Calculated properties

wz-AlN:Mg,Zr with 16.7% Mg and 16.7% Zr as percentages of all cation sites, (0001) film at -1% biaxial strain, one quasi-random Al32Mg8Zr8N48 cell by r2SCAN+rVV10 -> effective coordination number around Al 3.9, mean bond length of aluminum atoms 1.896 Å, effective coordination number around Mg 3.9, mean bond length of magnesium atoms 2.053 Å, effective coordination number around Zr 3.9, mean bond length of zirconium atoms 2.055 Å
I⁺ fragment ion production via e⁻ + ZrCl3I → ZrCl3 + I⁺ + 2e⁻ in the gas phase by ωB97M-V//ωB97X-D3(BJ) (remark: not checked against measurements; includes a large, rough spin-orbit shift) -> thermochemical threshold E_th(0 K) 13.57 eV